{"formula": "O-deficient site (V_O) with added H close to the a-HfO2/a-Al2O3 interface", "case": "within non-crystalline Al2O3, 0.9 Å from interface no. 1", "xc": "HSE06", "remark": "one site in one model; a lower structure may be missing; not checked against measurements", "H dissociation energy to interstitial H 4.6 Å into a-Al2O3, EF at mid-gap of a-HfO2 [eV]": 0.35}